Simulation summary

EI fragmentation pathway CrCl + e⁻ → Cr⁺ + Cl + 2e⁻ (gas phase)
functional: CCSD(T)//ωB97X-D3(BJ)
remark: not checked against measurements
E_th (thermochemical, 0 K): 10.66 eV